{"compound": "TiN(111)/orthorhombic Hf0.5Zr0.5O2/TiN(111) stack with 5.6 additional O atoms per nm²", "system": "Mg on Hf's site (3.0 Å into the orthorhombic Hf0.5Zr0.5O2 from the electrode's outer plane that the polarization points towards; nearest its centre are Mg at 0.0 Å, O at 2.0 Å and O at 2.1 Å) in a stack", "method": "PBEsol on r2SCAN geometries", "remark": "atoms' shifts narrowly missed their lab check; one small model of the interface; the oxide has a head-to-head domain wall", "initial-state Ti 2p XPS shift produced by the defect at a single atomic site 3.1 Å from its center [eV]": 0.18, "initial-state Zr 3d XPS shift produced by the defect at a single atomic site 3.1 Å from its center [eV]": -0.36, "defect-induced ΔEB(Zr 3d) (initial state, one atom 3.2 Å from the defect center, lower of 2 distinct values there) [eV]": -0.38, "defect-induced ΔEB(Zr 3d) (initial state, one atom 3.2 Å from the defect center, higher of 2 distinct values there) [eV]": -0.25, "initial-state Hf 4f XPS shift produced by the defect at a single atomic site 3.4 Å from its center [eV]": -0.16, "initial-state Zr 3d XPS shift produced by the defect at a single atomic site 3.4 Å from its center [eV]": -0.18}
{"compound": "metal-insulator-metal stack of monoclinic (010) HfO2 with (001) TiN electrodes and an additional oxygen dose of 7.5 × 10¹⁴ atoms/cm²", "system": "Al on Ti's site (in the electrode's outer plane; nearest its centre are Al at 0.0 Å, O at 1.8 Å and N at 2.1 Å) in a stack", "method": "PBEsol on r2SCAN geometries", "remark": "atoms' shifts narrowly missed their lab check; one small model of the interface", "initial-state Ti 2p XPS shift produced by the defect at a single atomic site 2.9 Å from its center [eV]": 0.04, "initial-state O 1s XPS shift produced by the defect at a single atomic site 3.0 Å from its center [eV]": 0.01, "initial-state contribution to the defect-induced Ti 2p binding-energy shift ΔEB, averaged over 2 atoms 3.1 Å from the defect center (algebraically lower of 2 distinct shifts at that distance) [eV]": -0.03, "defect-induced ΔEB(Ti 2p) (initial state, one atom 3.1 Å from the defect center, higher of 2 distinct values there) [eV]": 0.01, "initial-state ΔBE(Ti 2p) due to the defect (avg. of 4 atoms, 3.2 Å from defect center) [eV]": 0.01, "initial-state O 1s XPS shift produced by the defect at a single atomic site 3.2 Å from its center [eV]": 0.00}